Rh2Pt9Au in P4/mmm by r2SCAN meta-GGA => modulus of the Rh atomic spin moment with SO coupling 0.77 μB, total m_s (with SOC) 3.89 μB per formula unit
Al3Hf2Sc in No. 74 by r2SCAN meta-GGA => modulus of the Sc atomic spin moment with SO coupling 0.27 μB, total m_s (with SOC) 0.56 μB per formula unit
PuCa2K3O6 in No. 12 by r2SCAN meta-GGA => modulus of the Pu atomic spin moment with SO coupling 2.59 μB
LiTlMnI4 in I-4 by r2SCAN+U+rVV10 => modulus of the Mn atomic spin moment with SO coupling 4.56 μB
ReGd2B6 in No. 55 by r2SCAN meta-GGA => modulus of the Gd atomic spin moment with SO coupling 6.94 μB, modulus of the Re atomic spin moment with SO coupling 0.14 μB, total m_s (with SOC) 13.88 μB per formula unit
Sn4Ti6Y in No. 166 by r2SCAN meta-GGA => modulus of the Ti atomic spin moment with SO coupling 0.87 μB, total m_s (with SOC) 6.47 μB per formula unit
Au4Y3Gd in No. 6 by r2SCAN meta-GGA => modulus of the Gd atomic spin moment with SO coupling 7.09 μB
CdI2-type VI2 by r2SCAN+U+rVV10 => modulus of the V atomic spin moment with SO coupling 2.69 μB
NpCdLi2F8 in No. 82 by r2SCAN+U => modulus of the Np atomic spin moment with SO coupling 2.50 μB, total m_s (with SOC) 2.87 μB per formula unit
HfFeZn11 in C2/m by r2SCAN meta-GGA => modulus of the Fe atomic spin moment with SO coupling 2.52 μB
PuPdBaO6 in No. 163 by r2SCAN meta-GGA => modulus of the Pu atomic spin moment with SO coupling 1.87 μB
Ce2MnCoSb2O2 in Pm by r2SCAN meta-GGA => modulus of the Ce atomic spin moment with SO coupling 0.77 μB, modulus of the Mn atomic spin moment with SO coupling 3.87 μB, modulus of the Co atomic spin moment with SO coupling 1.90 μB
OsRbOCl4 in No. 12 by r2SCAN+rVV10 => modulus of the Os atomic spin moment with SO coupling 0.85 μB
PaGeMoO6 in No. 163 by r2SCAN+U => modulus of the Mo atomic spin moment with SO coupling 1.82 μB
TlCuUTe3 in Cmcm by r2SCAN+rVV10 => modulus of the U atomic spin moment with SO coupling 2.04 μB, total m_s (with SOC) 1.92 μB per formula unit
In2FeTe3Se in No. 1 by r2SCAN+rVV10 => modulus of the Fe atomic spin moment with SO coupling 3.29 μB
KPu2F6 in I4/mmm by r2SCAN meta-GGA => modulus of the Pu atomic spin moment with SO coupling 4.65 μB
ZrMnSn in P63/mmc by r2SCAN meta-GGA => modulus of the Zr atomic spin moment with SO coupling 0.27 μB, modulus of the Mn atomic spin moment with SO coupling 3.74 μB, total m_s (with SOC) 3.39 μB per formula unit
Pt3CoSc4 in No. 139 by r2SCAN meta-GGA => modulus of the Co atomic spin moment with SO coupling 1.66 μB, total m_s (with SOC) 1.25 μB per formula unit
Fe3Sn in Pm-3m by r2SCAN meta-GGA => modulus of the Fe atomic spin moment with SO coupling 2.80 μB, total m_s (with SOC) 7.91 μB per formula unit
SnAlMn4C2 in No. 187 by r2SCAN meta-GGA => modulus of the C atomic spin moment with SO coupling 0.29 μB
PuMnI6 in No. 162 by r2SCAN+U+rVV10 => modulus of the Mn atomic spin moment with SO coupling 4.58 μB, modulus of the Pu atomic spin moment with SO coupling 4.14 μB
Au3TiMg2 in No. 123 by r2SCAN meta-GGA => modulus of the Ti atomic spin moment with SO coupling 0.82 μB
PtRh in No. 59 by r2SCAN meta-GGA => modulus of the Rh atomic spin moment with SO coupling 0.00 μB, total m_s (with SOC) 0.00 μB per formula unit
RuNiBa3SbO9 in No. 164 by r2SCAN+U => modulus of the Ni atomic spin moment with SO coupling 1.72 μB, modulus of the Ru atomic spin moment with SO coupling 1.42 μB
Sn2Pt4YGd in No. 187 by r2SCAN meta-GGA => modulus of the Gd atomic spin moment with SO coupling 7.02 μB
PaGdSr2O6 in No. 225 by r2SCAN meta-GGA => modulus of the Gd atomic spin moment with SO coupling 6.79 μB
YbPd2Al3 in P6/mmm by r2SCAN meta-GGA => modulus of the Yb atomic spin moment with SO coupling 0.20 μB
MoNpBi2O8 in No. 12 by r2SCAN+U => modulus of the Np atomic spin moment with SO coupling 1.03 μB, modulus of the Mo atomic spin moment with SO coupling 1.09 μB, total m_s (with SOC) 2.92 μB per formula unit
Ba2BiFeO6 in Fm-3m by r2SCAN+U => modulus of the Fe atomic spin moment with SO coupling 3.92 μB
Ir2RuHf3 in No. 65 by r2SCAN meta-GGA => modulus of the Ru atomic spin moment with SO coupling 0.16 μB, total m_s (with SOC) 0.22 μB per formula unit
Co4TaSc3 in No. 123 by r2SCAN meta-GGA => modulus of the Sc atomic spin moment with SO coupling 0.32 μB, modulus of the Ta atomic spin moment with SO coupling 0.16 μB, modulus of the Co atomic spin moment with SO coupling 1.24 μB, total m_s (with SOC) 2.30 μB per formula unit